Calculated properties

rev-vdW-DF2 predicts that MgRh2CoC (P4/mmm) has a magnetization M of 0.19 μ_B/atom.
PBEsol gives MnFe6Co (P4/mmm) (+1.5% axial strain in the [001] direction) a magnetization M of 2.01 μ_B/atom.